Computed values

| crystal | symmetry | system | method | result |
|---|---|---|---|---|
| W2RuAl5 | P4/mmm | +2.25% shear strain between [100] and [001] | DFT-PBEsol | average nearest-neighbour interatomic distance 2.683 angstrom; minimum first-shell distance around Al 2.683 angstrom; maximum distance from Al to its first-shell neighbors 2.863 angstrom |
| O3SnZr | R3m, no. 160 | under biaxial strain of -1% in the (0001) plane | DFT-PBE | calculated smallest direct gap 2.787 eV |